Simulation summary

Compound & Symmetry & System & Theory & Remark & Segregation energy at the site closest to the fault plane (negative = bound) [eV] \\
\hline
elemental ruthenium & P6_3/mmc, no. 194 & single Ru vacancy at the (0001) deformation fault (I2) & PBEsol on r2SCAN geometries & not checked against measurements; the reference site may not be converged & -0.228 \\